* the reaction cyclo[C(O)CH2CHCHCHCHCHCH]* → cyclo[C(O)CHCHCHCHCHCHCH]* + H* on Cu(111): harmonic transition-state theory on rev-vdW-DF2 (remark: this method missed its lab check on barriers) 200 °C forward rate constant, log10(k/s⁻¹) 3.3, 300 °C forward rate constant, log10(k/s⁻¹) 5.1, 400 °C forward rate constant, log10(k/s⁻¹) 6.4, 300 °C reverse rate constant per site at unit coverages, log10(k/s⁻¹) 5.7, log10 γ at 300 °C, γ = reaction probability per gas-surface collision -3.2
* ordered In0.75Al0.25As (P-43m), C_Al defect, chemically ordered alloy: HSE06 shortest C–As bond length, q = +1 2.09 angstrom, carbon displacement from the lattice site in the +1 charge state 0.03 angstrom
* beta-N4Si3, Si vacancy, charge state -4, free-carrier scattering neglected, defect concentration 1 × 10²⁰ cm⁻³: r2SCAN + T-matrix and Boltzmann transport (remark: this method missed its lab check on dopants that give free carriers; the defect's scattering is probably a little low; this method makes the pure crystal's conductivity far too high; a lower structure may have been missed; this charge state may not be the stable one) mean phonon relaxation rate due to defect scattering at 2 THz 1.2 ns⁻¹, mean phonon relaxation rate due to defect scattering at 3 THz 16 ns⁻¹, mean phonon relaxation rate due to defect scattering at 4 THz 23 ns⁻¹, mean phonon relaxation rate due to defect scattering at 6 THz 250 ns⁻¹, mean phonon relaxation rate due to defect scattering at 8 THz 240 ns⁻¹, mean phonon relaxation rate due to defect scattering at 12 THz 190 ns⁻¹
* a free-standing (110) film of 8 cation layers cut from polar orthorhombic (Pca21) ZrO2, polar axis c, at -1.5% biaxial strain, bare: r2SCAN+rVV10 (remark: not checked against measurements) separation of cation layers 1 and 2 (layer 1 outermost, mean of the two faces) 1.374 angstrom, separation of cation layers 2 and 3 (layer 1 outermost, mean of the two faces) 2.207 angstrom, separation of cation layers 3 and 4 (layer 1 outermost, mean of the two faces) 1.553 angstrom, separation of cation layers 4 and 5 (layer 1 outermost, mean of the two faces) 2.117 angstrom
* SiO2(101) (α-cristobalite) with a surface hydroxyl density of 4.9 nm⁻² in the form of single silanols, etch step (*O)3Si(OH) + HF(g) → (*O)2SiF(OH) + *OH (HF breaking the Si-O back bond), surface area of 1.63 nm² per cell: HSE06-D3(BJ)//r2SCAN+rVV10 (remark: not checked against measurements) initial-state adsorption energy E_ads (negative values indicate binding) -0.67 eV, ΔE from the separated reactants to the product 0.18 eV, lowest reaction energy found among the sites, separated reactants to product -0.34 eV
* the reaction CH3C(CH2)C(CH3)CHO* → CH3C(CH)C(CH3)CHO* + H* on Ru(10-15): r2SCAN+rVV10//rev-vdW-DF2 (remark: the same calculation in rev-vdW-DF2 missed its lab check) activation energy from the adsorbed reactant 0.91 eV
* the gas-phase ion-pair formation e⁻ + Nb(NEt2)2 → Nb(NEt2)⁻ + NEt2⁺ (rearranged) + e⁻: B2GP-PLYP-D3(BJ)//ωB97X-D3(BJ) (remark: not checked against measurements; spin-contaminated) thermochemical threshold Eth(0 K) 8.44 eV
* gas-phase dissociative ionization e⁻ + TiMeF → TiMe⁺ + F + 2 e⁻: CCSD(T)//ωB97X-D3(BJ) (remark: not checked against measurements) thermochemical threshold Eth(0 K) 12.94 eV
* one Cu atom dissolved in the fluorosilicate dielectric (SiOF) with 7% F, q = 0, average of the lowest-energy sites of the cells: r2SCAN (remark: the glass is a bond-switching model) Bader charge on the Cu atom 0.11 e, total magnetic moment 1 Bohr magnetons
* rock-salt LaSb (Fm-3m): PBEsol + Boltzmann transport with electron-phonon scattering (remark: the same calculation in r2SCAN missed its lab check on Hall coefficients for a constant mean free path; without dispersion, so weakly bound layers or chains may lie too far apart; may not be converged) weak-field ordinary Hall coefficient at 295 K -5.01 ×10⁻¹⁰ m³/C, phonon-limited μH(295 K) 12 cm²/Vs
* isolated neutral Ne–Cl diatomic system, ΔE = E_pair − ΣE_atom, lowest electronic state identified: scalar-relativistic CCSD(T) (remark: not checked against measurements) potential energy of interaction with the atoms 0.125 Å apart 8775.3 eV, potential energy of interaction with the atoms 0.15 Å apart 6471.8 eV, potential energy of interaction with the atoms 0.2 Å apart 3814.8 eV, potential energy of interaction with the atoms 0.25 Å apart 2399.7 eV, potential energy of interaction with the atoms 0.3 Å apart 1595.1 eV, potential energy of interaction with the atoms 0.4 Å apart 819.8 eV
* polar orthorhombic (Pca21) HfO2 with Ce on 9.38% of the cation sites, zero stress, one Hf29Ce3O64 SQS supercell, coherent switching, oxygen moving across the cation planes, Pbcm pathway: r2SCAN+rVV10 (remark: this method missed its lab check; real films switch at far lower fields) intrinsic coercive field from the maximum slope of the switching path, forward 16.8 MV/cm, intrinsic Ec from the steepest slope of the path (backward) 16.7 MV/cm
* a-Al2O3 on (-201)-oriented β-Ga2O3, O atom (bonded to 3 Ga at 1.83 to 1.95 Å; 6.0 Å into the β-Ga2O3 from the interface) in a stack: HSE06 (remark: one small model of the interface; the glass has partly ordered) ground-state intrinsic atomic orbital (IAO) charge on the oxygen atom -0.77 e
* amorphous InGaZnO_x (In/Ga/Zn molar ratio 4/1/1), O atom (bonded to 3 In and 1 Zn; 3.65 Å from the defect) at an O vacancy holding one H (charge -1; as H on metal; the missing O was bonded to 3 In and 1 Ga; nearest metals In at 1.6 Å, In at 1.7 Å, In at 2.5 Å, In at 3.3 Å and In at 3.4 Å): r2SCAN (remark: not checked against measurements; a learned potential made the glass; it may ionize in a larger cell; metals trap two of the electrons, and in HSE06 such forms are almost never as stable as charge +1; without the cell's charged background, about 0.2 eV higher per unit of positive charge; with the core hole its sign may differ) ΔEB(O 1s, initial state) with respect to the pristine-film O average -0.03 eV, initial-state O 1s core-level binding energy shift relative to the same atom in the defect-free structure -0.07 eV
* clean (001) surface of monoclinic WO3, ordered monolayer of the sulfonic acid C6H6O3S (R-SO3H → RSO3* + H*, R = phenyl, H* on a surface anion), 1-molecule cell, 1.84 molecules/nm²: r2SCAN+rVV10 on rev-vdW-DF2 geometries (remark: this kind of calculation missed its lab check; such changes were mostly too negative; protons moved, so the layer isn't quite the equation's product) WF shift vs. uncoated substrate (flat-band vacuum-level step) -1.45 eV
* clean (111) surface of aluminum, O atom (in Cl2MoO; bonded to Mo, and to Al of the surface) of the adsorbed product of the step MoO2Cl2 → MoOCl2* + O*, coverage = 0.91/nm2: r2SCAN ΔSCF on r2SCAN+rVV10 geometries (remark: its lab check passed, but had no case like this; the product may have lower forms) O 1s core-level binding energy (CLBE, Fermi-level reference, aligned to one measured peak) 530.23 eV
* AlN, Al_N defect, most favourable atomic arrangement for each defect charge: DD-r2SCAN (remark: not checked against measurements) algebraically smallest eigenvalue of Pij, the elastic dipole tensor, in the -1 charge state with EF at the valence-band edge (positive if the crystal expands) 25.3 eV, middle eigenvalue of the elastic dipole tensor, charge state -1, EF at the valence band maximum (positive for lattice expansion) 29.3 eV, highest principal component of the elastic dipole tensor, P_max (charge state -1, Fermi level at the valence band maximum, positive for expansion of the host) 37.2 eV
* splitting of CHCCHCHCHC* into co-products CCHCHCHC* and CH* on the (111) face of iridium: optB88-vdW//rev-vdW-DF2 (remark: the same calculation in rev-vdW-DF2 missed its lab check) activation energy from the adsorbed reactant 0.91 eV
* B segregant at the N-terminated Ru(0001)/TiN(111) coincidence interface, 1.01 nm² of interface per solute atom, surface cell ratio 16:13, relative rotation 13.9°, residual TiN strain 0.3% / 0.3%: RPBE (remark: the same calculation in r2SCAN missed its lab check; an idealized interface, with no sites tried inside the TiN) Rice-Wang strengthening energy per solute atom (positive = strengthening, negative = embrittling), solute remaining on the Ru surface -0.20 eV
* bare tetragonal SrTiO3(001), SrO-ended: HSE06 ΔSCF on r2SCAN+rVV10 geometries (remark: its lab check passed, but had no case like this; the real surface's full reconstruction is left out; its calibration, in a metal, may not carry over) binding energy Eb of the 3d5/2 level of interior strontium approximately 4 Å deep (with respect to the vacuum level, aligned to one measured peak) 135.60 eV, binding energy Eb of the 2p3/2 level of interior titanium approximately 4 Å deep (with respect to the vacuum level, aligned to one measured peak) 459.83 eV
* MgO (Fm-3m), Co on Mg's site, charge +1, no free-carrier scattering, 1e20 defects/cm³: HSE06 (partly with r2SCAN force constants) + T-matrix and Boltzmann transport (remark: the same calculation in r2SCAN missed its lab check on dopants that give free carriers) lattice thermal conductivity at 300 K with defect scattering from the mass difference only 47.5 W/(m·K)
* clean W(110) surface with adsorbed CH3CO2H, molecular adsorbate, areal density 0.88 nm⁻²: vdW-DF2 (remark: at best metastable, as a reacted form is lower in r2SCAN+rVV10) d_min(C_ads-W_surf) 2.25 angstrom
* aqueous cleavage of the Si-H bond of Si(SiH3)(CH3)(OH)-H (a cluster model of silicon with carbon) by OH⁻, microsolvated by 3 extra waters, 1 mol/L etchant, associative route: ωB97M-V/C-PCM//B3LYP-D4 (remark: this method missed its lab check) reactant-complex free energy at 25 °C, referenced to the free reactants -10.4 kJ mol⁻¹, Gibbs free energy of the first transition state (Si-O bond formation) relative to the separated reactants at 25 °C 41.7 kJ mol⁻¹, free energy of the adduct intermediate relative to the isolated reactants at 25 °C 22.1 kJ mol⁻¹, free energy of the second transition state (Si–H bond breaking with 2 hydrogen transfers) with respect to the isolated reactants at 25 °C 40.9 kJ mol⁻¹, ΔGPC relative to isolated reactants (T = 25 °C) -87.2 kJ mol⁻¹
* amorphous HfO2 with 6.7 OH per nm², reaction Ru(tmm)(CO)3 → Ru(tmm)(CO)2* + CO (Ru(tmm)(CO)3 = tricarbonyl(trimethylenemethane)ruthenium) at a full inhibitor layer of 3-hexyne (bound by hexyne + H* → C6H11*; 2.5 per nm²), 1.19 nm² cell, gas at 10 Pa: transition-state theory on rev-vdW-DF2//r2SCAN+rVV10 (remark: not checked against measurements; a higher saddle may lie on the way; from a constrained structure, not a true saddle; one patch of a glass that a learned potential made; the separated products may be too high; with estimated vibrations) log10 of the net rate per site in s⁻¹ at 150 °C, ignoring competing reactions -38.2, log10 of the net rate per site in s⁻¹ at 250 °C, ignoring competing reactions -31.0, log10 of the net rate per site in s⁻¹ at 350 °C, ignoring competing reactions -26.1